At the r2SCAN level, RhIn24Si23O72 in C2 shows an average volume per atom of 13.4 Å³/atom.
According to r2SCAN, Ti4N5 in I4/m has a γ (most stable face and termination, N-rich limit) of 1.07 J/m^2 and an electron work function for the energetically most favorable surface orientation and termination in the nitrogen-rich limit of 3.46 eV.